First-principles data

- Co6BSi2 [P-62m]: GGA-PBEsol lattice constant a 6.235 angstrom, c 2.609 angstrom, ρ 7.953 g/cm3, average nearest-neighbor distance 2.187 angstrom, average bond length from Si to its 11 closest atoms 2.398 angstrom
- CuSbTe [Pnma], Mn substituting for Cu, 1 in 8: BEEF-vdW (remark: doubtful: the moment doesn't fit the electron count, so bands are partly filled on this k-mesh) calculated energy gap between occupied and unoccupied states 0.000 eV
- Ca9In3O2 [P-3m1, #164], point defect Ge_In (site 2 of 2), 1 in every 6 substituted: PET-MAD-S 1.6 (machine-learned potential) ΔE_sub -0.29 eV
- LiCu3MnS4 [P-43m, #215]: r²SCAN electronic DOS in a window of about ±0.4 eV centered on the Fermi energy 0.417 states/eV per atom, spin polarization near E_F 91.87 %, largest atomic spin magnetic moment 3.202 μ_B
- In3AsS2 [Immm], neutral S vacancy, 30-atom cell: optPBE-vdW electronic DOS in a window of about ±0.4 eV centered on the Fermi energy 0.284 states/eV per atom
- ZrCuAl [P-6m2, #187], (11-20) facet, slab thickness = 4.2 Å: r2SCAN+SOC electron work function 4.20 eV
- CaCu8Zn4 [C2/m, #12], point defect In_Zn, 1 in every 8 substituted: GGA-PBEsol electronic DOS in a window of about ±0.4 eV centered on the Fermi energy 0.354 states/eV per atom
- Co3Ga2Ge2 [Immm, #71], (100) facet, slab thickness = 5.8 Å: HSE06 (remark: doubtful: it includes the strain energy of another functional's geometry) surface energy 1.49 J m⁻²